According to PBEsol+U, PZT 50/50 (Pmm2, no. 25) (relaxed from a Pmm2 structure) (remark: without LO-TO splitting) has a highest zone-center phonon of 709 cm-1.
At the DFT-PBE level, La1 Sm1 (R-3m, no. 166) (+0.75% strain applied along the [1-100] axis) shows a lattice constant a of 3.751 Å, a lattice constant c of 18.45 Å, a density of 6.441 g/cm³, a mean distance to the nearest neighbour of 3.724 Å, a shortest distance from Sm to its first shell of neighbours of 3.724 Å and a longest distance from Sm to its first shell of neighbours of 3.760 Å.